Computed values

DFT-PBE gives a substitutional gallium impurity at the iridium site in Ir1 O2 [P4$_{2}$/mnm] (1/8 substitution) (remark: doubtful: it includes the strain energy of another functional's geometry) a substitution energy of -2.29 eV.